Calculated properties

NaGdW2O8 in I-4 | r2SCAN | K/G 2.33 | P-wave velocity V$_{P}$ 4.24 km/s | S-wave velocity V$_{S}$ 2.21 km/s | average elastic wave velocity v$_{m}$ 2.48 km/s | characteristic Debye temperature Θ 314 K | minimum lattice thermal conductivity κ$_{min}$ 0.88 W/m-K
Ba2MgPd2Al in Ibam | r2SCAN+rVV10 (remark: metallic, and in good metals electrons carry most of the heat) | K/G 1.95 | P-wave velocity V$_{P}$ 2.53 km/s | S-wave velocity V$_{S}$ 1.40 km/s | average elastic wave velocity v$_{m}$ 1.56 km/s | characteristic Debye temperature Θ 153 K | minimum lattice thermal conductivity κ$_{min}$ 0.32 W/m-K
Sc3RuAl3Sn2 in P-62m | r2SCAN (remark: metallic, and in good metals electrons carry most of the heat) | K/G 1.53 | P-wave velocity V$_{P}$ 5.66 km/s | S-wave velocity V$_{S}$ 3.34 km/s | average elastic wave velocity v$_{m}$ 3.70 km/s | characteristic Debye temperature Θ 409 K | minimum lattice thermal conductivity κ$_{min}$ 0.95 W/m-K
LaAu$_{3}$Al$_{4}$ in P4/mmm | r2SCAN (remark: metallic, and in good metals electrons carry most of the heat) | K/G 2.69 | P-wave velocity V$_{P}$ 4.29 km/s | S-wave velocity V$_{S}$ 2.14 km/s | average elastic wave velocity v$_{m}$ 2.40 km/s | characteristic Debye temperature Θ 264 K | minimum lattice thermal conductivity κ$_{min}$ 0.65 W/m-K